Computed values

a trigonal Sm2O2S(01-11)/orthorhombic Bi2SiO5(100) stack was studied in r²SCAN+rVV10, where its ideal work of separation (W_sep) equals 1.30 J/m², its minimum interfacial distance equals 2.25 angstrom and its interfacial dipole energy equals -0.399 eV.
a vertical MoSe2/SnS2 heterostructure of monolayers was studied in r²SCAN+rVV10 with HSE06 band edges (remark: this method failed a lab check: barrier for holes), where its valence-band edge of the bottom layer above that of the top layer equals -1.73 eV.
Within HSE06 with spin–orbit coupling, the junction between Zn0.25Cd0.75Se and Cd0.625Mg0.375S0.6875Se0.3125 on InP(001) is found to have a conduction-band edge of the second layer above that of the first layer of 0.318 eV, a valence-band edge of the first layer above that of the second layer of 0.672 eV, a calculated bandgap of the first layer of 1.51 eV and a calculated bandgap of the second layer of 2.50 eV.
Within r²SCAN+rVV10, a FeB-type TiB(001)/cubic MgPd(110) stack is found to have an ideal work of separation (W_sep) of 2.77 J/m², a minimum interfacial distance of 2.17 angstrom and a contact potential difference Φ(film) − Φ(substrate) of -0.393 eV.
an orthorhombic Sb2Se3(100)/tetragonal SnO2(100) stack was studied in r²SCAN+rVV10, where its ideal work of separation (W_sep) equals 0.334 J/m², its minimum interfacial distance equals 2.27 angstrom and its interfacial dipole energy equals -1.04 eV.
BaMg3GeAs in No. 12 (spin polarisation off) was studied in DFT-r2SCAN, where its formation energy from the elements equals -0.6 eV atom⁻¹.
a tetragonal Hf2Si(101)/rhombohedral Al2O3(11-23) stack, lattice match 2 was studied in r²SCAN+rVV10 (remark: this method failed a lab check: work of separation), where its ideal work of separation (W_sep) equals 2.00 J/m².
I4/mmm Ba2ZnN2(110) on P63/mmc WSe2(0001) was studied in r²SCAN+rVV10 with HSE06 band edges, where its valence-band edge of the film above that of the substrate equals 0.693 eV and its conduction-band edge of the film above that of the substrate equals 0.461 eV.
Within r²SCAN+rVV10, Fm-3m AgBr(100) on Im-3 IrP3(100) is found to have an ideal work of separation (W_sep) of 0.667 J/m², a minimum interfacial distance of 2.46 angstrom and an interfacial dipole energy of -0.582 eV.
Within r²SCAN+rVV10, ZrNbTe4 in C2/m is found to have a r2SCAN+rVV10 work of adhesion to MgO(001) of 0.34 J/m² and an interface energy γ_int on MgO(001) from r²SCAN+rVV10 of 1.12 J/m².
Within DFT-r2SCAN, Cd4Te2SeS in I-42m is found to have a net spin moment of 0.0 μB/atom.
Within r²SCAN+rVV10 with HSE06 band edges, the cubic PbTiO3(100)/cubic NaCl(100) heterointerface is found to have a valence-band edge of the film above that of the substrate of 0.905 eV and a conduction-band edge of the film above that of the substrate of -3.07 eV.
the trigonal BaMg2P2(0001)/hexagonal WSe2(0001) heterointerface was studied in r²SCAN+rVV10 with HSE06 band edges, where its valence-band edge of the film above that of the substrate equals 0.607 eV and its conduction-band edge of the film above that of the substrate equals 0.948 eV.
Within HSE06 with r²SCAN's spin-orbit shift, a vertical LaOI/ZrSSe heterostructure of monolayers is found to have a calculated bandgap of the bottom layer of 1.38 eV and a calculated bandgap of the top layer of 4.50 eV.
Within HSE06 with r²SCAN's spin-orbit shift, MoSi2N4 on SnSe2 is found to have a calculated bandgap of the bottom layer of 1.45 eV and a calculated bandgap of the top layer of 2.40 eV.
the wolframite-type ZnWO4(010)/trigonal SiO2(01-11) heterointerface was studied in r²SCAN+rVV10 with HSE06 band edges, where its valence-band edge of the film above that of the substrate equals 0.357 eV and its conduction-band edge of the film above that of the substrate equals -3.16 eV.